MnCuRbSe2 [I-4m2] by r²SCAN -> site-averaged Mn spin moment (incl. induced contributions) 4.82 μ_B
MgNiTe2O6 [C2/c] by r2SCAN+U -> site-averaged Ni spin moment (incl. induced contributions) 2 μ_B
TiSiTe3 [R-3] by r²SCAN -> site-averaged Ti spin moment (incl. induced contributions) 0.87 μ_B
VCrNaCl6 [P-31c] by r2SCAN+U -> site-averaged Cr spin moment (incl. induced contributions) 3 μ_B, site-averaged V spin moment (incl. induced contributions) 3 μ_B
RuNi4Zr [F-43m] by r²SCAN -> site-averaged Ni spin moment (incl. induced contributions) 0.43 μ_B, site-averaged Ru spin moment (incl. induced contributions) 0.94 μ_B
CsOsF8 [P4/nmm] by r²SCAN -> site-averaged Os spin moment (incl. induced contributions) 1 μ_B
chromium thiophosphate [P-1] by r2SCAN+rVV10 -> site-averaged Cr spin moment (incl. induced contributions) 3 μ_B
GdK3As2S8 [C2/c] by r2SCAN+rVV10 -> site-averaged Gd spin moment (incl. induced contributions) 7 μ_B
IrInPdO6 [P-31c] by r²SCAN -> site-averaged Ir spin moment (incl. induced contributions) 1.95 μ_B
CoTaTi [Fmmm] by r²SCAN -> site-averaged Ti spin moment (incl. induced contributions) 0.20 μ_B
NiLuRbS3 [P21/m] by r2SCAN+rVV10 -> site-averaged Ni spin moment (incl. induced contributions) 1.6 μ_B
FeAs2O4 [P42/mbc] by r2SCAN+U -> site-averaged Fe spin moment (incl. induced contributions) 4 μ_B